According to r²SCAN, rhombohedral mercury chromium aluminum oxide Hg₂CrAl₃O₈ (R-3m) has a mean atomic volume of 11.0 A^3/atom.